Simulation summary

According to r²SCAN, tetragonal La$_{2}$Rh$_{3}$AgSb$_{4}$ (P$\bar{4}$m2) has a La-5d N(E$_{F}$) per eV per La atom of 0.42, a La-4f N(E$_{F}$) per eV per La atom of 0.099, a Rh-4d N(E$_{F}$) per eV per Rh atom of 0.50, an Ag-4d N(E$_{F}$) per eV per Ag atom of 0.064, a Sb-5s N(E$_{F}$) per eV per Sb atom of 0.051 and a Sb-5p N(E$_{F}$) per eV per Sb atom of 0.27.
At the r²SCAN level, monoclinic Ca$_{3}$CuZn$_{3}$ (C2/m) shows an E$_{form}$ of -0.23 eV atom⁻¹.
According to r²SCAN, Zr3TaFe8 (R3m) has an electron occupation of the 4d subshell per zirconium atom of 3.2, a Zr 4d-band center vs. E$_{F}$ (occupied states) of -2.45 eV, an electron occupation of the 5d subshell per tantalum atom of 4.0, a Ta 5d-band center vs. E$_{F}$ (occupied states) of -2.55 eV, an electron occupation of the 3d subshell per iron atom of 6.7 and a Fe 3d-band center vs. E$_{F}$ (occupied states) of -2.64 eV.
At the r²SCAN level, MgBe2Se3 (Cc) shows an elastic constant C$_{46}$ of -10.7 GPa.
At the r²SCAN level, hexagonal FrCr$_{3}$Se$_{3}$ (P6$_{3}$/m) shows an absolute local spin moment on Cr including SOC of 3.25 μB.
According to r²SCAN, orthorhombic Cr$_{3}$Ni (Cmmm) has a volume per atom of 12.3 Å³/atom.
At the r²SCAN level, monoclinic Zr$_{2}$IrP (P2$_{1}$/m) shows an elastic constant C$_{44}$ of 94.8 GPa, an elastic constant C$_{55}$ of 74.8 GPa, an elastic constant C$_{66}$ of 94.2 GPa, an elastic constant C$_{15}$ of -20.9 GPa, an elastic constant C$_{25}$ of -6.3 GPa and an elastic constant C$_{35}$ of -8.9 GPa.
According to r2SCAN+rVV10, tetragonal HfP$_{2}$S$_{8}$ (P$\bar{4}$n2) has an electron density-of-states effective mass of 4.4 m_e, a N$_{C}$ (300 K) of 2.3e+20 per cm³, an energy of the next conduction band above the lowest one of 0.00 eV, a hole effective mass of 1.9 m_e, a hole density-of-states effective mass of 6.6 m_e and an effective valence band density of states (300 K) of 4.3e+20 per cm³.